First-principles data

Cu₄Au₂Zn in I4/mmm / DFT-r2SCAN / g(E_F): 0.27 per eV per atom
K₂InP₂S₇ in C2/m / r2SCAN+rVV10 / m_e* (DOS): 2.4 m0 / N_C (300 K): 9.4e+19 cm^-3 / energy distance from the lowest conduction band to the next: 0.31 eV / effective mass (holes): 3.1 m0 / m*_DOS,h: 5.0 m0 / effective density of states in the valence band at 300 K: 2.8e+20 cm^-3
Pd₃Au₃Ga₂ in P-62m / DFT-r2SCAN / ⟨q_Bader⟩(Pd): -0.22 e / ⟨q_Bader⟩(Au): -0.20 e / ⟨q_Bader⟩(Ga): 0.64 e
CaPuCl6 in R-3 / DFT-HSE06 / calculated E_g^dir: 2.81 eV
SrNiIn in Pnma / DFT-r2SCAN / ⟨q_Bader⟩(Sr): 1.27 e / ⟨q_Bader⟩(Ni): -0.90 e / ⟨q_Bader⟩(In): -0.37 e
Rb₃NiO₃ in Cmcm / r2SCAN+U shifted to the HSE06 gap / refractive index in the long-wavelength limit: 1.77 / electronic dielectric constant: 3.14 / real part of the complex refractive index at 589 nm: 1.86 / birefringence Δn at long wavelengths: 0.291 / birefringence value (Δn) at λ = 589 nm: 0.400 / Abbe coefficient: 8.0
CaS₂O₆ in R3 / r2SCAN+rVV10 / K/μ: 2.17 / P-wave velocity V_P: 3.09 km/s / S-wave velocity V_S: 1.65 km/s / average sound velocity: 1.84 km/s / θ_D: 215 K / minimum lattice contribution to the thermal conductivity: 0.55 W/m-K
VPdAu₂ in P2₁/m / DFT-r2SCAN / C11: 213 GPa / C12: 141 GPa / C13: 106 GPa / C22: 191 GPa / C23: 129 GPa / C33: 215 GPa